compound & case & functional & remark & result \\
\hline
a free-standing (01-12) film of 8 cation layers cut from α (corundum, R-3c) Al2O3 & indexed on a 4.8 × 4.8 × 13.0 Å cell, with 1 × (3 O replaced by 2 N) on each face per 24 Å² cell & r2SCAN+rVV10 & not checked against measurements; the k-mesh can miss a band edge & electron affinity E_vac − E_C (bulk E_C, avg. of both faces) 0.27 eV \\
m-ZrO2 (-111) slab in vacuum (P21/c, 3 cation layers) & 4 H2O adsorbed on each surface per 44 Å² cell & one-shot HSE06 on r2SCAN+rVV10 orbitals and geometries & not checked against measurements; some molecules are loosely bound and turn easily; sensitive to the arrangement of H; the k-mesh can miss a band edge & electron affinity from the bulk band edge for the surface with the higher vacuum level 1.05 eV \\
free-standing (210) slab of antipolar orthorhombic (Pbca) HfO2 with 8 cation layers & indexing cell 10.0 Å × 5.2 Å × 5.0 Å, H2O uptake of 6 per 73 Å² per side & r2SCAN+rVV10 & not checked against measurements; sensitive to the arrangement of H; the k-mesh can miss a band edge & electron affinity E_vac − E_C (bulk E_C, avg. of both faces) 1.46 eV \\
a free-standing (111) film of 2 cation layers cut from polar orthorhombic (Pca21) Hf0.5Zr0.5O2 & polar axis c, Hf and Zr in alternate planes, with 4 H2O taken up on each face and 1 × (H⁺ taken off on the positive face and H⁺ added on the negative face) per 45 Å² cell & one-shot HSE06 on r2SCAN+rVV10 orbitals and geometries & not checked against measurements; some molecules are loosely bound and turn easily; sensitive to the arrangement of H; the k-mesh can miss a band edge & electron affinity (EA) based on the bulk conduction band edge, on the face with negative polarisation charge 0.38 eV \\
a free-standing (0001) film of 4 cation layers cut from hexagonal (P-3m1) La2O3 & indexed on a 3.9 × 3.9 × 6.1 Å cell, 2×2 cell, with 1 × (3 O replaced by 2 N) on each face per 53 Å² cell & one-shot HSE06 on r2SCAN+rVV10 orbitals and geometries & not checked against measurements; the k-mesh can miss a band edge & electron affinity E_vac − E_C (bulk E_C, avg. of both faces) 0.60 eV \\
a free-standing (100) film of 8 cation layers cut from anatase (I41/amd) TiO2 & 2×1 cell, with 4 NH3 taken up on each face per 72 Å² cell & r2SCAN+rVV10 & not checked against measurements; sensitive to the arrangement of H; the k-mesh can miss a band edge & electron affinity E_vac − E_C (bulk E_C, avg. of both faces) 2.33 eV \\